- initially bare β-Si3N4(10-10), then modified (2 N replaced by 3 O: 6.0 per nm²), recoil ejection of SiO from the surface, kick along the outward normal to the group SiO as a whole with ligands that it shared with its neighbours, which has 3 Si-O and 1 O-Si bonds to the surface and whose Si lies 2.42 Å below the highest atom, 1.32 nm² cell at 0 K, one trajectory after a recoil of 29.02 eV: r²SCAN molecular dynamics normal kinetic energy of SiO at 47.76 fs 3.46 eV, normal kinetic energy of SiO at 63.71 fs 1.67 eV, normal kinetic energy of SiO at 87.63 fs 0.52 eV, normal kinetic energy of SiO at 124.79 fs 0.36 eV
- α-cristobalite SiO2(101) with 4.9 single silanols per nm², reaction Ge-O-H* + ZnEt2 → Ge-O-ZnEt* + C2H6 (next cycle's ligand exchange; following O-H* + GeCl4 → O-GeCl3* + HCl and then O-GeCl3* + H2O → O-GeCl2(OH)* + HCl and then O-GeCl2(OH)* + H2O → O-GeCl(OH)2* + HCl and then O-GeCl(OH)2* + H2O → O-Ge(OH)3* + HCl; the grafted Ge is bonded to one O of the surface), 1.63 nm² cell: rev-vdW-DF2//r²SCAN+rVV10 (remark: not checked against measurements; other bonds change too) ΔE from infinitely separated reactants to infinitely separated products -1.28 eV, reaction energy from isolated reactants to adsorbed products (before desorption) -1.57 eV, gaseous product desorption energy 0.29 eV
- gaseous AlMe2(OCH2CF3), name: dimethyl(2,2,2-trifluoroethoxo)aluminium: binary-encounter-Bethe (BEB) theory on G0W0 levels//ωB97X-D3(BJ) (remark: not checked against measurements) Maxwellian electron-impact ionization rate coefficient at Te = 2 eV 2.3e-16 m³/s, Maxwellian electron-impact ionization rate coefficient at Te = 3 eV 2.3e-15 m³/s, Maxwellian electron-impact ionization rate coefficient at Te = 5 eV 1.8e-14 m³/s, Maxwellian electron-impact ionization rate coefficient at Te = 10 eV 1.1e-13 m³/s
- AlSb, Sr atom occupying an Al lattice site: r²SCAN+rVV10 with HSE06 band edges + a polaron self-interaction correction (remark: spin-orbit coupling matters here, and is left out; may be too deep; a charge may not be stable; this method missed its lab check) (0/-) defect level above the top of the valence band 0.70 eV, (0/-) defect level below the bottom of the conduction band 1.05 eV
- the aqueous equilibrium [Ag(C3H2O4)(H2O)2]⁻ + C3H2O4²⁻ ⇌ [Ag(C3H2O4)2]³⁻ + 2 H2O, ligand, in any protonation state: malonate: ωB97M-V/SMD//B3LYP-D4 with no outer waters (remark: this method missed its lab check; the method's mean absolute error on like measurements is 9.3 log units) decadic logarithm of the complexation constant at 25 °C 2.9, standard reaction free energy ΔG° at 25 °C -16.4 kJ/mol
- Sc in place of one Rh atom 3.3 Å below the Si-terminated MnP-type RhSi(011) surface, axes b < a < c: rev-vdW-DF2 (remark: this method missed its lab check on pure metals) reaction energy ΔE for host + Sc(s) → Sc-substituted host + Rh(s) 0.81 eV
- GaN, Cd atom occupying a Ga lattice site next to a Mn atom occupying a Ga lattice site, in its lowest form at each charge: r2SCAN (remark: not checked against measurements) lowest principal value of the elastic dipole tensor for q = -1, EF = E_VBM (positive = expansive) 8.0 eV, intermediate principal value of the force dipole tensor (elastic dipole, positive for dilation of the crystal) in the -1 charge state, EF at the valence band top 12.9 eV, most positive principal value of the elastic dipole tensor for charge state -1, Fermi level pinned at the VBM (positive for an expansive defect) 13.9 eV
- non-crystalline In-Ga oxide of metal composition In:Ga = 1:5, Ga atom (bonded to 4 O; 3.79 Å from the defect) at interstitial H (charge -1; as H on metal; nearest metals Ga at 1.5 Å, Ga at 3.0 Å, Ga at 3.0 Å, Ga at 3.2 Å and Ga at 3.3 Å): r2SCAN (remark: such values missed their lab check; a learned potential made the glass; usually not the lowest form at this charge) ⁷¹Ga QCC (C_Q) 23.0 MHz, ηQ 0.42
- polar orthorhombic (Pca21) HfO2 with In on 6.25% of the cation sites and compensating vacancies on 1.56% of the O sites, clamped to the polar phase's (111) plane at 0% biaxial strain, in its own lowest orientation, one quasi-random Hf30In2O63 cell: r2SCAN (remark: not checked against measurements) shortest axis of the pseudocubic unit cell 5.040 Å, bpc (apc ≤ bpc ≤ cpc) 5.074 Å, longest pseudocubic lattice parameter 5.255 Å
- Ga2O3 in the amorphous phase, Ga atom (bonded to 5 O; 3.06 Å from the defect) at an O vacancy holding one H (charge -1; as H on metal; the missing O was bonded to 3 Ga; nearest metals Ga at 1.9 Å, Ga at 1.9 Å, Ga at 2.0 Å, Ga at 2.6 Å and Ga at 3.2 Å): r2SCAN (remark: such values missed their lab check; a learned potential made the glass; metals trap two of the electrons) ⁷¹Ga QCC (C_Q) -15.5 MHz, ηQ 0.60
- amorphous In-Ga-Zn-O (In:Ga:Zn = 1:2:1), In atom (with a share of the trapped electrons; neighbours O at 2.12, 2.15, 2.18 and 2.44 Å; nearest metal In at 2.84 Å; 4.49 Å from the defect) at interstitial H (charge -1; as a hydroxyl; nearest metals Ga at 2.3 Å, Ga at 2.3 Å, Zn at 2.8 Å, Zn at 3.0 Å and In at 3.0 Å): LAK on r²SCAN geometries (remark: such values missed their lab check, which had only other elements; a learned potential made the glass; metals trap two of the electrons, and in HSE06 such forms are almost never as stable as charge +1; includes a lasting rearrangement of the glass) QCC C_Q for In-115 398 MHz, ηQ 0.06
- p(2×2)-O on Ru(0001) at a quarter monolayer in hcp hollows, band of the torsion of CH3 bonded to three Ru (one mode per cell) at the reacting site after the step AlMe3 → AlMe2* + Me*, 1.0 nm² cell: r²SCAN+rVV10 (remark: such values missed their lab check in r2SCAN+rVV10; the product may have lower forms) harmonic frequency 350 cm^-1, harmonic frequency ω of the deuterated analog (D for H) 255 cm^-1
- reaction Ti(CH3NCH2)(N(CH3)2)2(Cp)* → Ti(N(CH3)2)2(Cp)* + CH3NCH2* on Si-terminated TiSi(210) (axes b < c < a): optB88-vdW//rev-vdW-DF2 (remark: this method puts whole depositions too far uphill) ΔrE for separately adsorbed species -1.27 eV
- bare Pd(111), C atom (in C6H18N3Si; bonded to 3 H and N; 4.7 Å above the adsorbate-free surface's top heavy atom; one of 5 alike) of reacted SiH(NMe2)3 (split into C6H18N3Si (on Pd) and H (on Pd)), coverage 0.95 per nm²: r²SCAN ΔSCF on r²SCAN+rVV10 geometries (remark: not checked against measurements; other products may be lower; the hole is probably overscreened in this small cell; a charge-transfer final state, so the main line may lie higher) EB(C 1s) + Φ(adsorbate-free surface) − EB(C 1s, C bonded to 3 H and N in gas-phase SiH(NMe2)3) 0.25 eV, final-state (screening) part of the C 1s shift (relative to C bonded to 3 H and N in gaseous SiH(NMe2)3, after adding the adsorbate-free surface's work function) -1.56 eV
- fluorinated anatase TiO2(101), with 5.2 terminal F and 5.2 bridging F per nm², Hf atom (bonded to 4 Cl, and to F of the surface) of intact adsorbed HfCl4, coverage 0.86 per nm²: PBEsol ΔSCF on r²SCAN+rVV10 geometries (remark: its lab check passed, but had no case like this; its calibration, in a metal, may not carry over; less sure for a transition metal in a compound) Hf 4f7/2 binding energy (referenced to the vacuum level of the adsorbate-free surface, calibrated to one measured line) 22.45 eV
- CoSi2 in Fm-3m, (111) cleavage with S replacing Si atoms at the fracture plane, fluorite-type structure, 2.05 S per nm² or 1 per 4 primitive cells of the plane, neutral cell, cut between atomic planes 1.53 Å apart, with Si outermost on both sides: r²SCAN+rVV10 on r²SCAN geometries (remark: not checked against measurements) change in relaxed ideal work of fracture per S atom (energy at the new surface minus that in the bulk, negative if embrittling) -1.84 eV, relative shift of the relaxed separation work from the pure-crystal value -15.7 %, relaxed cleavage energy (sum over both faces) 3.24 J/m^2